Simulation summary

Crystal	Symmetry	Case	Functional	Remark	Result
isolated neutral V–Ru diatomic system	-	lowest electronic state found, unrestricted calculation	scalar-relativistic r²SCAN	-	net number of unpaired spins (0.25 Å apart) 1; net number of unpaired spins (0.3 Å apart) 1; net number of unpaired spins (0.35 Å apart) 1; net number of unpaired spins (0.4 Å apart) 1; net number of unpaired spins (0.45 Å apart) 1; net number of unpaired spins (0.5 Å apart) 3
N on O's site near the interface of amorphous HfO2 on amorphous In3GaZn2O8	-	6.4 Å into the amorphous In3GaZn2O8 from interface 1	HSE06	one site in one model; the glass itself may hold the carrier; includes a wider rearrangement of the stack; this method missed its lab check	transition level above valence band of amorphous In3GaZn2O8 (+2/0) 1.94 eV; transition level above valence band of amorphous In3GaZn2O8 (+2/-1) 1.87 eV
wurtzite GaN with 16.7% In on the cation sublattice	-	fully relaxed, single Ga40In8N48 SQS	r²SCAN+rVV10	this method missed its lab check	optical permittivity perpendicular to c 5.73; optical permittivity along c 5.90
the reaction AlF* + H* → Al* + HF* on Ir(111)	-	-	RPBE//rev-vdW-DF2	this method puts whole depositions too far uphill	reaction energy (each species adsorbed separately) 2.39 eV
surface step cyclo[CH(SiI)CHCHCHCH]* → cyclo[CH(Si)CHCHCHCH]* + I* on the Si-terminated C54-TiSi2(111) surface	-	-	r²SCAN+rVV10//rev-vdW-DF2	the same calculation in rev-vdW-DF2 missed its lab check; no saddle, as the path falls straight to the products	energy of the proposed path's top above the adsorbed reactant 0.25 eV
a-HfO2 with a surface OH coverage of 6.7 per nm²	-	reaction O-H* + MoCl5 → O-MoCl4* + HCl at a full inhibitor layer of (dimethylamino)trimethylsilane (bound by SiMe3(NMe2) + H* → SiC3H9* + C2H7N; 2.5 per nm²), less one molecule per cell,, slab cell with a surface area of 1.19 nm²	optB88-vdW//r²SCAN+rVV10	not checked against measurements; from a constrained structure, not a true saddle; one patch of a glass that a learned potential made; the true top may be higher	transition-state energy (relative to the separated reactants) -0.25 eV; activation barrier (from the adsorbed state) 1.84 eV; shift of the transition-state energy by the inhibitor (inhibited less uninhibited surface, each at its best site) 1.63 eV
gas-phase reaction SeH(OtBu) → SeH + OtBu	-	-	CCSD(T)//PBE0-D3(BJ)	not checked against measurements	bond dissociation enthalpy at 298 K 221.4 kJ/mol
Al	Fm-3m	under a constant hydrostatic pressure of 8 GPa, in tension along [111], other stresses relaxed, stress and strain counted from the hydrostatic state	r2SCAN	-	transverse strain (perpendicular to the load and to [1-10], at 15% tensile strain) -2.6 %; transverse strain (perpendicular to the load and to [1-10], at 17.5% tensile strain) -2.8 %